DFT (PBEsol) run on orthorhombic ThCoZn4 [Cmcm] finished: E_form = -0.16 eV atom⁻¹
DFT (PBE) run on monoclinic Pt3IrSi4 [Pm], (001) plane strained biaxially by -3% finished: volume per atom = 14.6 Å3/atom
rigid-ion Morse (force field) run on trigonal MgZn2O3 [P3m1] finished: volume per atom = 11.8 Å3/atom
DFT (PBE) run on PbGe2Se3 [P-3m1] finished: lowest optical-branch frequency at the BZ center (negative for an imaginary mode) = -71.43 cm^-1
r2SCAN meta-GGA run on trigonal InGaPAs [P3m1] finished: volume per atom = 24.2 Å3/atom
DFT (PBEsol) run on tetragonal HfSnGe2O8 [I-4], [001] axis strained by +1.6%, remaining dimensions unchanged finished: mean distance to the closest neighbouring atom = 1.841 Å, shortest bond length from Hf to its first coordination sphere = 2.095 Å, d_max from Hf to its first coordination shell = 2.285 Å
DFT (PBEsol) run on orthorhombic PZT 50/50 (Pb2ZrTiO6) [Pmm2] finished: cell length a = 4.004 Å, unit cell dimension b = 7.935 Å, c-axis lattice parameter = 4.262 Å, density = 7.965 g/cm3, mean distance to the closest neighbouring atom = 2.032 Å, shortest bond length from O to its first coordination sphere = 1.765 Å
r²SCAN+rVV10 run on tetragonal InCuF2Cl2 [P4mm] finished: volume per atom = 16.3 Å3/atom